DFT results

We ran HISS on Cd3Mg3S2Se4 in P3m1 and found that its computed E$_g$ (direct) is 2.693 eV. When BeCdSeTe in #25 (+1% uniaxial strain along [001]) is calculated with PBEsol0, the computed E$_g$ (direct) is 2.369 eV. When CdIn4P4Se in R3m is calculated with DFT-HSE06, the computed E$_g$ (direct) is 1.197 eV and the hole eff. mass (directional harmonic avg.) is 0.209 m_e. When BaTe in #194 (at 1.5 GPa) is calculated with DD-r2SCANH, the computed E$_g$ (direct) is 3.057 eV. We ran PBE0-1/3 on Cd$_6$S$_3$Se$_2$Te in #160 and found that its computed E$_g$ (direct) is 1.889 eV. When Fr$_2$AsOCl$_4$F in #107 (-0.8% uniaxial strain along [001]) is calculated with DFT-PBEsol (remark: doubtful: the cell isn't fully relaxed), the computed E$_g$ (direct) is 1.832 eV. When BaZrSe3 in Cmmm is calculated with DFT-HSE06, the computed E$_g$ (direct) is 0.928 eV. We ran DFT-HSE06 on Hg$_4$ZnS$_5$ in #119 and found that its computed E$_g$ (direct) is 0.792 eV.